Computed values

ωB97M-V//ωB97X-D3(BJ) gives gaseous GePhCl2 (name: dichloro(phenyl)germanium) (remark: not checked against measurements) an adiabatic IP of 7.21 eV.
HSE06 hybrid DFT predicts that a N-for-C substitution complexed with an O interstitial (N<sub>C</sub>–O<sub>i</sub>) in 4H-carborundum (P6<sub>3</sub>mc, hexagonal) (4H polytype, charge 0, spin 1/2, on the quasi-cubic site of C, about Cs symmetry, nucleus: Si with 4 C at 1.88 to 1.89 Å, 2.71 Å from the atom with the most spin, mean of 2 alike) (remark: this charge is never the stable one; the isotropic part lacks core polarization) has an isotropic HFCC of ²⁹Si of -22.2 MHz and a silicon-29 dipolar hyperfine coupling constant (A∥ − A<sub>iso</sub>)/2 of -0.81 MHz.
scalar-relativistic MP2 predicts that a pair of neutral Cs and La atoms in vacuum (lowest-energy state found, zero impact parameter, as a function of c.m. collision energy) (remark: not checked against measurements; less sure, as one determinant describes the pair poorly) has a turning-point distance for a collision energy of 1 eV of 2.669 angstrom.
r2SCAN+rVV10//rev-vdW-DF2 predicts that cyclo[CH<sub>2</sub>CH<sub>2</sub>CH<sub>2</sub>CH<sub>2</sub>CH<sub>2</sub>CH<sub>2</sub>CHCH](ads) on IrAl(110), Al/Ir-terminated (remark: the same calculation in rev-vdW-DF2 missed its lab check) has a chemisorption or physisorption energy (negative if bound) of -1.86 eV and a formation energy ΔE<sub>f</sub> with respect to gaseous CH<sub>4</sub> and H<sub>2</sub> of 5.87 eV.
PBE0-D3(BJ) predicts that the gas-phase reaction AlCl2(dmae) → AlCl2 + dmae (dmae: 2-dimethylaminoethoxo) (remark: not checked against measurements) has a DH_298 (bond dissociation enthalpy) of 561.9 kJ/mol and a reaction entropy at 298 K and 1 bar of 213 J/(mol K).
RPBE+D4 gives interstitial N at the coincidence interface of tetragonal MoSi2(110) with two sheets of graphene (one solute per 0.71 nm² of interface, 4:13 surface-cell match, rotation angle 13.9°, graphene under 2.1% and 1.8% in-plane strain) (remark: the same calculation in r2SCAN missed its lab check; an idealized interface, with no sites tried inside the graphene) a Rice-Wang change in work of separation per solute atom, solute on the MoSi<sub>2</sub> fracture surface (negative if embrittling) of -0.24 eV.
r2SCAN+rVV10 predicts that a shorted FeCAP made of (111)-oriented Pca21 Hf<sub>0.5</sub>Zr<sub>0.5</sub>O<sub>2</sub> and Ru(0001) electrodes (6 cation planes thick, ordered alloy, hcp Ru strained to fit the film, abrupt single-domain model, polarization counted from cubic fluorite, with 1/2 H added for each outermost cation at its top interface, polarized away from the top interface, at the interface that the polarization points away from) (remark: not checked against measurements) has a Hf(film)–Ru(electrode) contacts per unit interface area of 15.5 per nm², a shortest Hf(film)–Ru(electrode) distance of 3.08 angstrom, an average length of interfacial contacts between Hf atoms of the film and Ru atoms of the electrode of 3.49 angstrom, a Zr(film)–Ru(electrode) contacts per unit interface area of 11.0 per nm², a shortest Zr(film)–Ru(electrode) distance of 3.17 angstrom and an average length of interfacial contacts between Zr atoms of the film and Ru atoms of the electrode of 3.45 angstrom.
ωB97M-V/C-PCM//B3LYP-D4 predicts that the attack of HF(aq) that breaks the Si–N bond of Si(NH<sub>2</sub>)<sub>2</sub>(OH)-NH<sub>2</sub> (a cluster representing silicon nitride) (3 extra explicit H2O, [etchant] = 1 M, associative alternative to the lowest pathway found) (remark: this method missed its lab check; ωB97M-V's Si-N barriers are far below those from measured etch rates) has a Gibbs energy of activation at 25 °C taken as the largest increase from the reactants or any preceding minimum of 26.4 kJ/mol.
r2SCAN meta-GGA predicts that the bcc Mo(110) / Pnma Rh2Si(010) junction (bottom-to-top order, 6:1 surface-cell match, maximum strain 2.4%, 5° twist between close-packed rows of successive crystals) (remark: an idealized interface) has a net charge per unit area of the bottom Mo from Bader analysis of 3.6 e/nm² and a net charge per unit area of the upper Rh<sub>2</sub>Si from Bader analysis of -3.6 e/nm².
RPBE//r2SCAN+rVV10 predicts that the etch reaction Cu(s) + 2 HCl(g) + PMe3(g) → CuCl2(PMe3)(g) + H2(g) of bulk Cu crystal (Fm-3m) (remark: only r2SCAN+rVV10 has a lab check's verdict) has a ΔE<sub>overall</sub> per atom removed of -0.36 eV.
r2SCAN meta-GGA predicts that a F interstitial complexed with an O interstitial (F<sub>i</sub>–O<sub>i</sub>) in diamond cubic elemental silicon (charge -1, Cs symmetry, local vibrational mode: the highest of 2, an asymmetric Si-O-Si stretch) has a ν<sub>harm</sub> of 989 1/cm, a harmonic wavenumber for a supercell of 64 lattice sites with single-k-point sampling of 1000 1/cm and a harmonic wavenumber after ¹⁶O → ¹⁸O isotopic substitution of the defect's oxygen of 946 1/cm.
DD-RSH-CAM gives a N-for-Se substitution (NSe) in α-arsenic(III) selenide (Wyckoff position 4e, coordinated by 2 As at 2.41 Å on average) (remark: this method missed its lab check) a most positive stable charge state of 1 e and a lowest value of q among the stable charge states of -1 e.
CCSD(T)//ωB97X-D3(BJ) gives the gas-phase dissociative ionization e⁻ + SbFBr2 → SbBr2⁺ + F + 2 e⁻ (remark: not checked against measurements) a thermochemical threshold E<sub>th</sub>(0 K) of 12.67 eV.
r2SCAN meta-GGA predicts that the recoil ejection of Si(NH2) from the surface of (10-10)-oriented beta-Si<sub>3</sub>N<sub>4</sub> with 4.5 NH<sub>2</sub> plus 4.5 NH per nm² of surface (1.32 nm² cell, 0 K, initial velocity along the outward normal given to the whole Si(NH<sub>2</sub>) unit, which is anchored by 3 Si-N bonds and whose Si sits 2.23 Å below the top atom) (remark: not checked against measurements) has a ΔE for removal of neutral Si(NH<sub>2</sub>) to infinity (all atoms frozen) of 12.62 eV.
LC-ωPBE-D3(BJ)/SMD//B3LYP-D4 gives the aqueous cleavage of the P-O bond of [PH(O)2-OCH2CH3]⁻ by OH⁻ (3 further explicit waters, etchant at 1 mol/L, associative path) (remark: this method missed its lab check; the change with temperature is unreliable; continuum solvation is poor at so high a charge) a log10 of the Eyring rate constant per bond (s⁻¹) at 80 °C and 1 M etchant of -7.3.
RPBE on rescaled r2SCAN geometries gives a free-standing 1.84 nm thick (110) film of CuAl2 (I4/mcm) (17 atomic layers, both faces Al-terminated and cut 1.35 Å above the next Al layer, with 4.9 F atoms/nm² adsorbed in an ordered layer on the top face) (remark: this method missed its lab check on elements' work functions) an electron work function W, mean of the top and bottom sides of 4.25 eV.
ωB97M-V//ωB97X-D3(BJ) predicts that the gas-phase dissociation Nb(OH)⁻ → Nb⁻ + OH (remark: not checked against measurements; an atom's spin-orbit lowering may be too small) has an E<sub>diss</sub> at 0 K of 4.74 eV.
HSE06//r2SCAN+rVV10 gives hydroxylated monoclinic HfO2(001), with 7.6 bridging OH per nm², after replacing 1.9 OH per nm² by Br (1.05 nm² cell) a highest occupied state of the slab's upper half relative to the vacuum level of -7.37 eV and a local LUMO energy in the slab's upper half (vacuum level as zero) of -2.40 eV.
r2SCAN meta-GGA predicts that an O atom (bonded to 1 In and 3 Zn; 3.47 Å from the defect) at an O vacancy holding two H (charge +2; as one H on metal and a hydroxyl; the missing O was bonded to 2 In and 1 Ga; nearest metals Ga at 1.7 Å, In at 2.1 Å, Zn at 3.2 Å, In at 3.3 Å and Zn at 3.4 Å) in amorphous In-Ga-Zn oxide (In:Ga:Zn = 5:1:6) (remark: such values missed their lab check; a learned potential made the glass) has a ¹⁷O quadrupole coupling C_Q (eQV_zz/h) of 2.79 MHz and an asymmetry η<sub>Q</sub> of the quadrupole coupling tensor of 0.43.
scalar-relativistic MP2 predicts that an isolated pair of neutral Os and Bi atoms (lowest electronic state found, relative to the separate atoms) (remark: not checked against measurements; lacks spin-orbit coupling, which matters here; less sure, as one determinant describes the pair poorly) has an interaction energy at a separation of 1.6 Å of 27.02 eV.
scalar-relativistic r2SCAN gives an isolated pair of neutral H and Mn atoms (lowest electronic state found) an energy of the next electron configuration found above the lowest at 1.2 Å separation of 0.56 eV and an energy of the next electron configuration found above the lowest at 1.3 Å separation of 0.30 eV.
ωB97M-V/SMD//B3LYP-D4 with 12 explicit outer waters gives the aqueous equilibrium [Mo(H2O)6]³⁺ ⇌ [Mo(OH)(H2O)5]²⁺ + H⁺ (remark: this method missed its lab check; the method's mean absolute error on like measurements is 1.6 log units) a dissociation constant (pKa, 25 °C) of 0.4 and a standard molar Gibbs energy of reaction at 25 °C of 2.2 kJ/mol.
LAK on r2SCAN geometries predicts that heavily Te-doped 4H-SiC (P6_3mc) with 2.78% substitution on the C sublattice (1.3×10²¹ cm⁻³) (periodic array of neutral dopants, site beside 4 Si (hexagonal), at the undoped r2SCAN lattice, site symmetry m, no spin-orbit coupling) (remark: not checked against measurements; another form is close in energy, and other methods may prefer it; the conduction band edge is ill-defined) has a shift on doping of the fourth-lowest level into which the conduction band edge splits of 0.816 eV and a spectral weight of the fourth-lowest level into which the conduction band edge splits of 7 %.
DFT (PBEsol) predicts that the close-packed B-type step (triangular microfacet) on the (111) surface of cubic elemental lead (Fm-3m, cubic) (unreconstructed monatomic step, vicinal (332) surface, terrace width 16.1 Å, Pb atom with coordination number 7 (cutoff 4.18 Å)) has an atomic shift from the bulk-truncated position perpendicular to the vicinal plane (positive toward the vacuum) of -0.21 angstrom and an average bond length change relative to bulk of -3.1 %.
DFT (PBEsol) predicts that a Cl interstitial (Cl<sub>i</sub>) in rutile tin(IV) oxide (at the lowest point of the migration energy curve) (remark: a rival form or path lies close; not checked against measurements) has a relaxation volume at charge +1, Fermi level at the top of the valence band of 16.8 Å^3 and a relaxation volume of the defect with charge +1, electron chemical potential at the CBM of 25.4 Å^3.
r2SCAN meta-GGA predicts that an O vacancy in amorphous InGaZnO4 of low density (5.53 g/cm³) (168-atom sample no. 6, Fermi level at the conduction band minimum, against ½O2) (remark: a learned potential made the glass; not checked against measurements) has an E<sub>form</sub> (q = 0, most stable site) of 2.45 eV.
PBE0-D3(BJ)//ωB97X-D3(BJ) gives the ScI(OH)⁻ + I dissociation channel of electron attachment to an isolated ScI<sub>2</sub>(OH) molecule (remark: not checked against measurements) a thermochemical threshold E<sub>th</sub>(0 K) of 2.80 eV.
ωB97M-V/C-PCM//B3LYP-D4 gives the aqueous GeCl<sub>2</sub>(OH)-OGeH<sub>3</sub> + OH⁻ reaction (Ge–O cleavage, GeO<sub>2</sub> cluster model) (associative pathway, 3 additional explicit waters, etchant concentration 1 mol/L) (remark: this method missed its lab check) a Gibbs energy of activation at 25 °C taken as the largest increase from the reactants or any preceding minimum of 53.0 kJ/mol and a log10 of the Eyring rate constant per bond (s⁻¹) at 25 °C and 1 M etchant of 3.5.
HSE06-D3(BJ)//r2SCAN+rVV10 predicts that the reaction NiCl2* → Ni vacancy + NiCl2(g) at a top Ni atom (originally bonded to 5 F) on NiF<sub>2</sub>(110) facet (1.20 nm² slab cell) (remark: not checked against measurements; a state may be metastable) has an etch product desorption energy of 4.02 eV.
HSE06 hybrid DFT predicts that O on As's site in zinc-blende AlAs (F-43m) (remark: a charge may not be stable; this method missed its lab check on levels) has a zero-phonon line (ZPL) for hole capture at q = 0 of 1.39 eV, a reorganization energy for hole capture by the q = 0 defect of 0.50 eV, a mean phonon energy ħω for hole capture at q = 0 of 31 meV, a Huang–Rhys factor (lower bound) for hole capture in the 0 charge state of 16.0, a classical barrier for nonradiative hole capture in charge state 0 of 0.39 eV and a photoluminescence peak energy for radiative recombination of a valence-band hole with the defect in charge state 0 of 0.89 eV.
HISS gives interstitial H near the interface of SiO2 on Si0.75Ge0.25(110) strained to Si (8.5 Å into the Si0.75Ge0.25 from interface 2, bonded to 2 Si at charge +1, bonded to 1 Si at charge -1) (remark: one site in one model; the same calculation in HSE06 missed its lab check) a disproportionation energy U_eff for 2 D^q → D^(q+1) + D^(q−1), q = 0 of -0.63 eV.
ωB97M-V//PBE0-D3(BJ) predicts that gaseous AlCl has an electronic ground-state spin multiplicity of 1.